Calculated properties

PtSnSe4, atomically thin sheet, in-plane εxx = εyy = +1% | PBEsol | mean nearest-neighbour (NN) spacing 2.545 Å | thickness d from the bottommost to the topmost atom 2.965 Å | smallest first-neighbour distance of selenium 2.511 Å | longest Se–neighbour distance in the first coordination sphere 2.713 Å
Al2NP in P3m1 | PET-MAD-S 1.6 (machine-learned potential) | stiffness matrix element C44 61.25 GPa
BAlN2 in P-4m2, biaxially strained by -1% in the (001) plane | PET-OMAD-S (machine-learned potential) | strain energy 2.458 meV/atom | mean biaxial stress (tension positive) -4.974 GPa
Ni3RuSi8 in Cmmm | PBE (remark: doubtful: it includes the strain energy of another functional's geometry) | E_f -0.32 eV/atom